Simulation summary

Crystal; Space group; System; Theory; Surface energy σ [J/m2]
MgPdIn; F-43m; (210) surface; r2SCAN+rVV10; 1.13
antimony(III) selenide; P-31m, No. 162; (0001) facet; r2SCAN; 0.01
Tb3Se4; I-43d, No. 220; (321) facet; r2SCAN+rVV10; 0.80
VCr2C2; Cmcm, No. 63; (001) facet, spin-unpolarized; r2SCAN+rVV10; 2.92
CdBiAs; P3m1; (02-21) surface; r2SCAN+rVV10; 0.57
Sc2Cu17; R-3m; (01-15) surface; r2SCAN; 1.64
mcbirneyite (copper(II) orthovanadate); -; (012) facet; r2SCAN+U; 0.82
scheelite-type ScVO4; I41/a; (101) surface; r2SCAN; 0.93
Mn2CoAl2B2; Cmmm; (150) surface; r2SCAN; 2.42
HfW2; I4/mmm; (103) surface; r2SCAN; 2.73
MnFe3Al4; P4/mmm; (104) surface; r2SCAN; 1.60
inverse Heusler Fe2CoSi; -; (331) facet; r2SCAN; 2.46
BaPd2Au3; P6/mmm; (11-21) surface; r2SCAN; 1.01
AgZn2InTe4; I-42m, No. 121; (101) facet; r2SCAN; 0.36
Y4Sb3; I-43d, No. 220; (100) facet; r2SCAN; 0.93
B2 OsAl; -; (110) facet; r2SCAN+rVV10; 2.96